First-principles data

Calculations on a Ga atom (neighbours O at 1.86, 1.88 and 1.91 Å; nearest metal Ga at 2.68 Å; 4.28 Å from the defect) with the most spin in its sphere at an O vacancy holding one H (charge 0; as H on metal; the missing O was bonded to 1 Ga and 3 Zn; nearest metals Zn at 1.5 Å, Ga at 2.0 Å, Zn at 2.5 Å, Ga at 3.1 Å and Zn at 3.1 Å) in amorphous In-Ga-Zn oxide (In:Ga:Zn = 1:3:6) with HSE06 on r2SCAN geometries (remark: not checked against measurements; a learned potential made the glass; this method's Ga and In couplings were 30 to 70% too small in two measured radicals; the isotropic part lacks core polarization; this form is never the stable one in HSE06) yield an isotropic ⁶⁹Ga hyperfine coupling of 2300 MHz, a principal ⁶⁹Ga hyperfine value (smallest in size) of 2227 MHz, a principal ⁶⁹Ga hyperfine value (middle in size) of 2228 MHz and a principal ⁶⁹Ga hyperfine value (largest in size) of 2446 MHz.